DFT results

Task: estimate the PBE result for Al$_9$NbTa$_2$ in No. 69.
Answer: near-Fermi-level density of states (DOS, window half-width ≈ 0.4 eV) 0.180 states/eV per atom

Q: What does r2SCAN give for NbO$_4$V in No. 109?
A: The near-Fermi-level density of states (DOS, window half-width ≈ 0.4 eV) is 0.197 states/eV per atom, the spin polarization P close to the Fermi level is 95.19 % and the largest atomic spin magnetic moment is 1.401 Bohr magnetons.

Q: What does PBEsol give for Co$_2$NiSi$_6$ in No. 164?
A: The near-Fermi-level density of states (DOS, window half-width ≈ 0.4 eV) is 0.227 states/eV per atom.

Task: estimate the LDA result for a substitutional As impurity at the S site (next to 1 Mo and 2 W) in Mo$_2$S$_8$VW in No. 25 (12.5% As doping) (remark: doubtful).
Answer: near-Fermi-level density of states (DOS, window half-width ≈ 0.4 eV) 0.474 states/eV per atom